Rh6ScC2Te2 (space group Pm) was studied in PET-OMAD-S (machine-learned potential), where its lowest optical-branch frequency at the BZ center (negative for an imaginary mode) equals 58.37 cm⁻¹.
Within GFN1-xTB (tight binding), BN (boron nitride) (space group F-43m) ((001) in-plane biaxial strain of +1%) is found to have a lowest optical-branch frequency at the BZ center (negative for an imaginary mode) of 986.7 cm⁻¹.
Within DFT-PBEsol, Cd5S2Se2Te (space group I-4m2) (-4.5% uniaxial strain parallel to [001]) is found to have a lowest optical-branch frequency at the BZ center (negative for an imaginary mode) of 29.62 cm⁻¹.
ordered Mg0.5Zn0.5O (space group P3m1) (at a pressure of 16 GPa) was studied in DFT-PBEsol, where its lowest optical-branch frequency at the BZ center (negative for an imaginary mode) equals 200.3 cm⁻¹ and its relative permittivity εr (electronic contribution, averaged over directions) equals 3.758.